First-principles data

r2SCAN on HSE06 geometries gives a substitutional C dopant complexed with a substitutional N dopant in diamond cubic Si (charge 0, spin 1/2, about C3v symmetry, nucleus: Si with 1 C at 1.90 Å and 3 Si at 2.38 to 2.41 Å, 1.9 Å from the atom with the most spin, mean of 3 alike) (remark: sensitive to the k-mesh) a Voronoi spin population of the atom of 0.000 electrons.
DD-PBE0 on HSE06 geometries gives substitutional B on the Si site complexed with substitutional O on the C site in 4H-SiC (4H polytype, charge 0, spin 1/2, on the hexagonal site of C and the quasi-cubic site of Si, about Cs symmetry, nucleus: Si with 4 C at 1.88 to 1.92 Å, 2.63 Å from the atom with the most spin) a Voronoi spin population of the atom of 0.043 electrons.